We ran DFT-PBEsol on the (201) surface of Lu2VMnC3 (space group Cm) and found that its surface energy is 2.17 J/m^2.
When chalcopyrite CuFeS₂(112) surface is calculated with DFT-r2SCAN (remark: may be polar), the surface energy is 0.74 J/m^2.
We ran DFT-r2SCAN on Co₂MnGe(111) surface (space group Fm3̄m) and found that its surface energy is 2.38 J/m^2.
When the (110) surface of LaNdMn2As2Te2 (space group Pmm2) is calculated with r²SCAN+rVV10, the surface energy is 1.17 J/m^2.
We ran r²SCAN+rVV10 on NbOBr₂F(130) surface (space group Imm2) and found that its surface energy is 0.19 J/m^2.
We ran DFT-r2SCAN on the (101) surface of Nb2Fe (space group I4/mmm) and found that its surface energy is 2.72 J/m^2.
When HfSe₂S(103̄) surface (space group P2₁/m) is calculated with r²SCAN+rVV10 (remark: perhaps lowered by a distortion), the surface energy is 0.27 J/m^2.
We ran r²SCAN+rVV10 on Sc₂O₂Te(101̄0) surface (space group P6₃/mmc) and found that its surface energy is 0.65 J/m^2.
When ordered AgHg₀.₅Zn₀.₅Br₂(103) surface (space group I4̄2m) is calculated with DFT-r2SCAN (remark: perhaps lowered by a distortion), the surface energy is 0.05 J/m^2.
We ran DFT-r2SCAN on the (100) surface of Sc3ZrIr4BiSb3 (space group P-43m) and found that its surface energy is 1.39 J/m^2.
We ran r²SCAN+rVV10 on ordered AgIn₀.₅Ga₀.₅Se₂(110) surface (space group I4̄) (remark: perhaps lowered by a distortion) and found that its surface energy is 0.70 J/m^2.
We ran DFT-r2SCAN on BiPo₂O₅F(112̄1) surface (space group P3m1) (remark: perhaps lowered by a distortion) and found that its surface energy is 0.33 J/m^2.
We ran DFT-r2SCAN on Co₃Si₅(010) surface (space group C2/m) (spin-unpolarized) and found that its surface energy is 1.74 J/m^2.
We ran DFT-r2SCAN on V₃Co₃GaGe₂(303̄2) surface (space group P6̄2m) and found that its surface energy is 1.92 J/m^2.
We ran r²SCAN+rVV10 on La₂O₂Se(011̄1) surface (space group P3̄m1) and found that its surface energy is 0.72 J/m^2.
We ran r²SCAN+U on the (10-10) surface of La2CuGaO6 (space group R32) and found that its surface energy is 1.37 J/m^2.